Within DFT-PBEsol, KNa2Au3AsP (Cm) (Cm atomic arrangement) is found to have an energy per atom referenced to the R3m atomic arrangement of 0.360 meV/atom.
Within DFT (LDA), Cs5AuAsP (R-3m) (R-3m atomic arrangement with 0% mixed pairs) (remark: doubtful: it includes the strain energy of another functional's geometry) is found to have an energy per atom referenced to the R3m atomic arrangement of 1.230 meV/atom.
TaTiNbW4Cr (R-3m) (R-3m atomic arrangement with 100% mixed pairs) was studied in AM05 (remark: doubtful: it includes the strain energy of another functional's geometry), where its energy per atom referenced to the R3m atomic arrangement equals -0.334 meV/atom.
Rb3TaSeTe3 (Cmc21) (Cm order with 40% unlike pairs) was studied in DFT-PBEsol (remark: doubtful: the cells may differ in a second way, such as a distortion that only some of them made, so their differences needn't come from the stated change), where its energy per atom referenced to the R3m atomic arrangement equals -1.861 meV/atom.
Be3ZnTe3S (R3m) (Cm atomic arrangement with 50% mixed pairs) was studied in DFT (LDA) (remark: doubtful: it includes the strain energy of another functional's geometry), where its energy per atom referenced to the R3m atomic arrangement equals 0.032 meV/atom.
TaTi3V6W2 (R-3m) (R-3m atomic arrangement with 12% mixed pairs) was studied in SevenNet-l3i5 (machine-learned potential), where its energy per atom referenced to the R3m atomic arrangement equals -4.773 meV/atom.
Within DFT-HSE06, NbCo3NiAg (Cm) (Cm atomic arrangement with 42% mixed pairs) (remark: doubtful: it includes the strain energy of another functional's geometry) is found to have an energy per atom referenced to the R3m atomic arrangement of -13.97 meV/atom.
Within MACE-MPA-0 (machine-learned potential), HfTiFe3Sb2 (Cm) (Cm order) is found to have an energy per atom referenced to the R3m atomic arrangement of 18.65 meV/atom.
Within MS1, Rb4BeAsP (Cm) (remark: doubtful: it includes the strain energy of another functional's geometry) is found to have an energy per atom referenced to the R3m atomic arrangement of -0.642 meV/atom.
Within mBEEF, Mg3HgTeSe3 (Ima2) is found to have an energy per atom referenced to the R3m atomic arrangement of 3.483 meV/atom.
BaCaSeTe (P21/m) (Pm atomic arrangement with 50% mixed pairs) was studied in DFT-r2SCAN, where its energy per atom referenced to the R3m atomic arrangement equals -1.411 meV/atom.
Within DFT (LDA), SrLaAsSe (C2) (remark: doubtful: it includes the strain energy of another functional's geometry) is found to have an energy per atom referenced to the R3m atomic arrangement of 5.991 meV/atom.
Within PET-OMat-S (machine-learned potential), PbGe3Te4 (Cm) is found to have an energy per atom referenced to the R3m atomic arrangement of -14.10 meV/atom.
HgZnSe2 (P-4m2) (Pm atomic arrangement with 67% mixed pairs) was studied in DFT-HSE06, where its energy per atom referenced to the R3m atomic arrangement equals -13.62 meV/atom.